First-principles data

r²SCAN gives HfGe2 [Fddd, orthorhombic] a reflectance (450 nm) of 56 %, a reflectance (550 nm) of 54 %, a reflectance (633 nm) of 56 % and a reflectance (650 nm) of 56 %.
r²SCAN+rVV10 gives Na2Mg3SnAs4 [Cm, monoclinic] an electrons per atom (filled shells, Sn 5s) of 1.3, a band centre from the valence band top (filled shells, Sn 5s) of -7.99 eV, an electrons per atom (filled shells, Sn 5p) of 2.3, an electrons per atom (filled shells, As 4s) of 1.7, a band centre from the valence band top (filled shells, As 4s) of -10.07 eV and an electrons per atom (filled shells, As 4p) of 4.5.
r²SCAN gives CuZnAl2 [R-3m, rhombohedral] an electrons per atom (filled shells, Cu 3d) of 9.7, a band centre from the Fermi level (filled shells, Cu 3d) of -3.85 eV, an electrons per atom (filled shells, Zn 3d) of 9.9, a band centre from the Fermi level (filled shells, Zn 3d) of -7.97 eV, an electrons per atom (filled shells, Al 3p) of 2.6 and a band centre from the Fermi level (filled shells, Al 3p) of -4.38 eV.
HSE06 gives LiCe5S8 [I-4] a calculated least direct gap of 2.77 eV.
r²SCAN+U+rVV10 gives Ag2Mn3Br8 [R-3m, rhombohedral] an electrons per atom (filled shells, Ag 4d) of 9.9, a band centre from the valence band top (filled shells, Ag 4d) of -2.04 eV, an electrons per atom (filled shells, Mn 3d) of 5.2, a band centre from the valence band top (filled shells, Mn 3d) of -3.52 eV, an electrons per atom (filled shells, Br 4p) of 5.6 and a band centre from the valence band top (filled shells, Br 4p) of -2.49 eV.
r²SCAN predicts that Pd3ZnB [Cc, monoclinic] has a unscreened plasma energy of free electrons of 4.24 eV, a least unscreened plasma energy over polarisations of 3.74 eV, a plasmonic quality −ε1/ε2 at 633 nm of 0.05, a sunlight absorbed by an opaque piece of 43 %, a daylight through a 10 nm film of 30 % and a width of hyperbolic range of 0.00 eV.
r²SCAN+rVV10 gives Bi4MgTe7 [P-3m1, trigonal] a bulk over shear modulus of 1.67, a longitudinal sound speed of 2.78 km/s, a transverse sound speed of 1.61 km/s, a mean sound speed of 1.78 km/s, a Debye temperature of 165 K and a minimum lattice thermal conductivity of 0.32 W/(m K).
r²SCAN+rVV10 predicts that CsNa5Sb2 [Immm, orthorhombic] has a calculated least direct gap of 0.48 eV and a calculated band gap with spin-orbit coupling of 0.36 eV.
r²SCAN predicts that CeIrGeH [P-6m2, hexagonal] has a field gradient Vzz (Ge) of 10.5 ×10²¹ V/m², a field gradient's asymmetry (Ge) of 0.00, a quadrupole coupling size (Ge) of 49.7 MHz, a highest NQR line (Ge) of 8.29 MHz, a field gradient Vzz (H) of 0.60 ×10²¹ V/m² and a field gradient's asymmetry (H) of 0.00.
r²SCAN gives La3Y2Mg3 [Immm, orthorhombic] a magnetic moment of 0.11 μB per atom.
r²SCAN predicts that Zr2Pd9Sn [P4/mmm, tetragonal] has an interband ε2 (3 eV) of 16 and an interband ε2 (5 eV) of 8.1.
r²SCAN gives Ni3Cu3In2 [Pmmm] a field gradient Vzz (In) of 2.18 ×10²¹ V/m², a field gradient's asymmetry (In) of 0.51, a quadrupole coupling size (In) of 40.6 MHz and a highest NQR line (In) of 6.63 MHz.
r²SCAN+rVV10 predicts that SrCaCe2As4 [P2/m, monoclinic] has a mean Bader charge (Sr) of 1.41 e, a mean Bader charge (Ca) of 1.45 e, a mean Bader charge (Ce) of 1.66 e and a mean Bader charge (As) of -1.55 e.
r²SCAN gives Ti2N [R-3m, rhombohedral] (remark: metallic, and in good metals electrons carry most of the heat) a bulk over shear modulus of 2.19, a longitudinal sound speed of 7.67 km/s, a transverse sound speed of 4.09 km/s, a mean sound speed of 4.57 km/s, a Debye temperature of 586 K and a minimum lattice thermal conductivity of 1.6 W/(m K).
r²SCAN gives Ba3In8Al3 [C2/m, monoclinic] an interband ε2 (0.5 eV) of 74, an interband ε2 (0.75 eV) of 54, an interband ε2 (1 eV) of 40, an interband ε2 (1.25 eV) of 31, an interband ε2 (1.5 eV) of 30 and an interband ε2 (2 eV) of 24.
r²SCAN predicts that LiIrSb [P4/nmm, tetragonal] has a unscreened plasma energy of free electrons of 4.11 eV, a least unscreened plasma energy over polarisations of 3.19 eV, a lowest plasmon of 19.52 eV, a sunlight absorbed by an opaque piece of 55 %, a daylight through a 10 nm film of 28 % and a width of hyperbolic range of 0.00 eV.
r²SCAN gives SrPt2Au3 [P6/mmm, hexagonal] a mean Bader charge (Sr) of 1.49 e, a mean Bader charge (Pt) of -0.42 e and a mean Bader charge (Au) of -0.22 e.
r²SCAN+U shifted to the HSE06 gap predicts that YCrF7 [P21/c, monoclinic] has a refractive index at long wavelengths of 1.60, an electronic permittivity of 2.55, a refractive index at 589 nm of 1.63, a birefringence at long wavelengths of 0.075, a birefringence at 589 nm of 0.090 and a Abbe number of 24.
r²SCAN gives Fe2Ga3 [P-3m1] a bulk modulus of 108 GPa.
HSE06 predicts that NiTi2O5 [C2/c, monoclinic] has a calculated least direct gap of 3.81 eV.
r²SCAN gives Y5Ir2Ag [I4/mcm, tetragonal] a reflectance (450 nm) of 52 %, a reflectance (550 nm) of 55 %, a reflectance (633 nm) of 58 % and a reflectance (650 nm) of 59 %.
r²SCAN+rVV10 gives NaInTaCl6 [P-31c, trigonal] a site moments (Ta) of 0.55 μB.
r²SCAN+U shifted to the HSE06 gap predicts that InV2O6 [C2, monoclinic] has a calculated onset above band gap of 0.02 eV, an onset of direct absorption at 10 per μm of 2.24 eV, a direct absorption at 589 nm of 4.6 per μm and an efficiency of an ideal solar cell 0.5 μm thick by direct absorption of 22.1 %.
r²SCAN predicts that Sn-119 Mossbauer data on LaScSn [P4/nmm, tetragonal] has an isomer shift against CaSnO3 or SnO2 (Sn) of 1.76 mm/s, a quadrupole splitting (Sn) of -0.12 mm/s, a field gradient Vzz (Sn) of 1.39 ×10²¹ V/m² and a field gradient's asymmetry (Sn) of 0.00.